Computed values

r2SCAN predicts that CoNiCu4(11-20) surface [P3m1, trigonal] (6.2 Å film) has a calculated band gap of 0.00 eV.
HSE06 predicts that YPdGe2(010) surface [P2_1/m, monoclinic] (8.5 Å film) has a calculated band gap of 0.00 eV.
TASK gives Pb2CdTe3(11-20) surface [P-3m1, trigonal] (11.1 Å film) a calculated band gap of 1.52 eV.
HSE06 gives beta-PbO2(001) surface [P4_2/mnm, tetragonal] (3.4 Å film) a calculated band gap of 2.55 eV. Experimentally, bulk PbO2 (β, P42/mnm) has an optical gap of 1.7 eV.
r2SCAN predicts that TaRhNi4 [F-43m] has a calculated band gap of 0.00 eV.
HSE06 gives BeHg4S5 [I-4, tetragonal] a calculated band gap of 1.21 eV.
HSE06 predicts that In4AlP2As3 [Cm, monoclinic] has a calculated band gap of 1.10 eV.
PBEsol predicts that a (001) surface slab of PdAu2Cu2Zn2 (about 12 Å thick (on the ordered crystal's own axes), with Ag for the outermost Au) has a calculated band gap of 0.00 eV.
HSE06 gives ScAl2Si(100) surface [I-4m2, tetragonal] (9.7 Å film) a calculated band gap of 0.00 eV.
HSE06 gives LaY5P2As4 [C2/m, monoclinic] a calculated band gap of 0.00 eV.
r2SCAN predicts that Si2CGe(110) surface [Fmm2, orthorhombic] (8.1 Å film) (remark: doubtful: the gap is so narrow that the bands may be crossed or inverted) has a calculated band gap of 0.14 eV.
r2SCAN predicts that SrLaAuGe [F-43m, cubic] has a calculated band gap of 0.00 eV.
HISS+SOC predicts that CuPbAsO4 [P-1, triclinic] has a calculated band gap of 3.72 eV.
r2SCAN predicts that a (110) surface slab of TiRhAs (about 8 Å thick (on the ordered crystal's own axes)) has a calculated band gap of 0.15 eV.
HSE06 gives SrNi4P2 [P4_2/mnm, tetragonal] a calculated band gap of 0.00 eV.
r2SCAN predicts that the (101) surface of Fe2Co4CGe2 [I4/mmm] (16.5 Å film) has a calculated band gap of 0.00 eV.
r2SCAN gives Zr3RhN(110) surface [Cmcm, orthorhombic] (6.2 Å film) a calculated band gap of 0.00 eV.
HISS gives Y6Bi5Te(010) surface [C2/m, monoclinic] (6.6 Å film) a calculated band gap of 0.00 eV.
LDA predicts that the (110) surface of beta-RbCrCl3 [C2/m] (12.0 Å film) (remark: not the ground state; doubtful: the cells may differ in a second way, such as a distortion that only some of them made, so their differences needn't come from the stated change) has a calculated band gap of 0.36 eV.
PBEsol gives TaAs [P6_3/mmc, hexagonal] a calculated band gap of 0.00 eV.
HISS gives Cd2SSe(100) surface [Pmmn, orthorhombic] (9.7 Å film) (remark: doubtful) a calculated band gap of 0.46 eV.
LDA predicts that a sheet of TaMoS3Se [Pmc21] (2 layers) has a calculated band gap of 0.00 eV.
HSE06 predicts that Au8InSn2(001) surface [C2/m, monoclinic] (12.9 Å film) has a calculated band gap of 0.00 eV.
HSE06 gives TaMoRuCo4Rh [Amm2, orthorhombic] a calculated band gap of 0.00 eV.